GGA-PBEsol run on α-Ti [#194], vacancy-assisted diffusion of substitutional Ni on Ti sites, path: the lowest for long-range travel within one plane (remark: a rival form or path lies close; this method missed its lab check) finished: migration volume (positive if pressure raises the barrier) = 2.8 Å³, rate of change of the diffusion barrier with equibiaxial tensile strain in the (001) plane = -40 meV/%, lowest (signed) strain coefficient of the migration energy among orientations, under uniaxial tension along [100] = -27 meV/%, upper limit over orientations of the slope of hopping barrier versus tensile strain, uniaxial loading along [100] = 20 meV/%